At the HSE06 hybrid DFT level, the (001) surface of RhPt3In [Cmcm] (5.9 Å film) shows a theoretical energy gap of 0.00 eV. According to optB88-vdW, the (010) surface plane of Cu2HfS3 [No. 11] (9.1 Å thick layer) has a theoretical energy gap of 0.38 eV. According to HSE06 hybrid DFT, RbInBr2 [C2/c] (remark: doubtful: it relaxed to a cell whose proportions differ from the given one's by over 8%) has a theoretical energy gap of 3.03 eV. At the HSE06 hybrid DFT level, the (10-10) surface plane of MgYRh [No. 189] (18.8 Å thick layer) shows a theoretical energy gap of 0.00 eV. At the OFR2 level, BiIn3Se6 [No. 11] shows a theoretical energy gap of 1.24 eV. According to HSE06 hybrid DFT, CoNiSnSb [No. 51] has a theoretical energy gap of 0.00 eV. At the DFT (PBEsol) level, the (10-10) surface plane of TaMo5 [No. 164] (3.9 Å thick layer) shows a theoretical energy gap of 0.00 eV. At the HSEsol level, the (110) surface plane of MgNi2Al [No. 123] (6.1 Å thick layer) shows a theoretical energy gap of 0.00 eV.